First-principles data

Within r2SCAN+rVV10, SrMg3ZnTe5 [P213] is found to have a computed bandgap energy of 2.61 eV. A (0001) slab of Ag2SiTeO6 [R3] was studied in r2SCAN+rVV10, where its specific surface energy equals 0.70 J/m^2. The (001) surface of Co3NiPt5 [C2] (slab: large) was studied in r²SCAN, where its DFT-r2SCAN adsorption energy of atomic oxygen equals 0.97 eV. A (2-1-12) slab of LiPt5Cu3 [P-31m] was studied in r²SCAN, where its specific surface energy equals 1.63 J/m^2.